DFT results

[r²SCAN with HSE06's shift] amorphous Zr43Hf36Mg21 oxide (remark: a learned potential made the glass): theoretical Tauc optical gap = 5.349 eV, index of refraction at 633 nm = 2.084
[r²SCAN+rVV10] amorphous Ge15Se67Te18 (remark: a learned potential made the glass): density = 4.49 g/cm³
[r²SCAN+rVV10] amorphous Hf0.59La0.32Sr0.09O1.75 (remark: a learned potential made the glass; this method failed its lab check; its conductivities tend to be low): kAF (T = 300 K) = 0.741 W m-1 K-1, thermal diffusivity (300 K) = 0.323 mm²/s
[r²SCAN+rVV10] amorphous As6Ge10In20Se64 (remark: a learned potential made the glass): cv (harmonic, 500 K) = 0.288 J/(g K), cv (harmonic, 600 K) = 0.289 J/(g K)
[r²SCAN+D3] amorphous Ge29Se14.3Si9Te47.7 (remark: a learned potential made the glass): formation energy per atom = -0.026 eV per atom
[r²SCAN+rVV10] amorphous Si63C23H14 at 2.222 g/cm³ (remark: a learned potential made the glass): electronic dielectric constant = 11.4, zero-frequency dielectric constant = 14.2
[r²SCAN] amorphous Si0.68Al0.23Ca0.09O1.795 (remark: a learned potential made the glass): zero-frequency dielectric constant = 5.450
[a learned potential] amorphous As53Te29.6Se17.4: density = 4.909 g/cm³, number of atoms per unit volume = 32.405 atoms/nm³, mean coordination number ⟨r⟩ = 2.583
[r²SCAN+rVV10] amorphous Si0.52N0.25C0.23 (density 2.590 g/cm³) (remark: a learned potential made the glass): cv (harmonic, 100 K) = 0.187 J/(g K), cv (harmonic, 150 K) = 0.357 J/(g K), cv (harmonic, 200 K) = 0.511 J/(g K), cv (harmonic, 250 K) = 0.640 J/(g K), cv (harmonic, 300 K) = 0.744 J/(g K), cv (harmonic, 400 K) = 0.889 J/(g K)
[r²SCAN+rVV10] amorphous As17Ge35Te48 (remark: a learned potential made the glass; this method failed its lab check; its conductivities tend to be low): Allen–Feldman thermal conductivity κAF at T = 100 K = 0.139 W m-1 K-1, Allen–Feldman thermal conductivity κAF at T = 150 K = 0.145 W m-1 K-1, Allen–Feldman thermal conductivity κAF at T = 200 K = 0.147 W m-1 K-1, Allen–Feldman thermal conductivity κAF at T = 250 K = 0.149 W m-1 K-1, Allen–Feldman thermal conductivity κAF at T = 400 K = 0.150 W m-1 K-1, Allen–Feldman thermal conductivity κAF at T = 500 K = 0.150 W m-1 K-1
[r²SCAN+rVV10] amorphous Ge35Se15Sn15Te35 (remark: a learned potential made the glass): electronic dielectric constant = 19.1, zero-frequency dielectric constant = 37.1
[r²SCAN] amorphous Si0.74Al0.26OxNy (N/(N+O) = 0.08) (remark: a learned potential made the glass): zero-frequency dielectric constant = 4.776
[r²SCAN+rVV10] amorphous In0.56Sn0.37Ge0.07O1.72 (remark: a learned potential made the glass): electronic dielectric constant = 4.34, zero-frequency dielectric constant = 14.8
[r²SCAN] amorphous Fe82Si8P5Zr5 (remark: a learned potential made the glass; this method failed its lab check): vibrational thermal conductivity at 300 K = 0.84 W m-1 K-1
[r²SCAN+rVV10] amorphous Zr0.5Hf0.3La0.2O1.9 (remark: a learned potential made the glass): cv (harmonic, 500 K) = 0.415 J/(g K), cv (harmonic, 600 K) = 0.428 J/(g K)
[r²SCAN+rVV10] amorphous Hf0.53Sr0.47O1.53 (remark: a learned potential made the glass): cv (harmonic, 500 K) = 0.361 J/(g K), cv (harmonic, 600 K) = 0.370 J/(g K)
[r²SCAN] amorphous Ge36In5Se59 (remark: a learned potential made the glass): zero-frequency dielectric constant = 13.694
[HSE06] amorphous Si–N (42.9 at.% Si and 57.1 at.% N), I substituting for N (I_N), mean over sites (remark: this method failed its lab check in oxides; a learned potential made the glass; the carrier often lies away from the defect): (+/2+) defect level above the top of the valence band = 1.73 eV, (+/2+) defect level below the bottom of the conduction band = 2.48 eV, (0/+) defect level above the top of the valence band = 1.22 eV, (0/+) defect level below the bottom of the conduction band = 2.99 eV, (-/0) defect level above the top of the valence band = 2.86 eV, (-/0) defect level below the bottom of the conduction band = 1.35 eV
[r²SCAN+rVV10] amorphous ZrLaTiSiOx (Zr:La:Ti:Si = 53:26:12:9) (remark: a learned potential made the glass): density = 5.32 g/cm³
[r²SCAN+rVV10] amorphous Ge49Te51 (remark: a learned potential made the glass; its conductivities tend to be high): minimum thermal conductivity κ_min at 300 K from the Cahill model = 0.31 W m-1 K-1, high-temperature limit of the Cahill-Pohl minimum thermal conductivity = 0.32 W m-1 K-1, longitudinal sound velocity = 2.64 km/s, transverse speed of sound = 1.46 km/s
[r²SCAN+rVV10] amorphous Ge5Se43Te52 (remark: a learned potential made the glass; this method failed its lab check; its conductivities tend to be low): Allen–Feldman thermal conductivity κAF at T = 100 K = 0.125 W m-1 K-1, Allen–Feldman thermal conductivity κAF at T = 150 K = 0.129 W m-1 K-1, Allen–Feldman thermal conductivity κAF at T = 200 K = 0.130 W m-1 K-1, Allen–Feldman thermal conductivity κAF at T = 250 K = 0.131 W m-1 K-1, Allen–Feldman thermal conductivity κAF at T = 400 K = 0.132 W m-1 K-1, Allen–Feldman thermal conductivity κAF at T = 500 K = 0.132 W m-1 K-1
[r²SCAN+rVV10] amorphous Si0.58Nb0.3Zr0.07Ti0.05O2.15 (remark: a learned potential made the glass): average Nb Born effective charge Z* = 5.08 e, average O Born effective charge Z* = -1.96 e, average Si Born effective charge Z* = 3.62 e, average Ti Born effective charge Z* = 4.59 e, average Zr Born effective charge Z* = 4.79 e
[r²SCAN+rVV10] amorphous Ge33Sb20Se47 (remark: a learned potential made the glass; this method failed its lab check; its conductivities tend to be low): Allen–Feldman thermal conductivity κAF at T = 600 K = 0.180 W m-1 K-1
[r²SCAN+rVV10] amorphous Hf0.85Lu0.09Si0.06OxNy (N/(N+O) = 0.5) (remark: a learned potential made the glass): minimum thermal conductivity κ_min at 300 K from the Cahill model = 0.90 W m-1 K-1, high-temperature limit of the Cahill-Pohl minimum thermal conductivity = 1.0 W m-1 K-1, longitudinal sound velocity = 4.86 km/s, transverse speed of sound = 2.52 km/s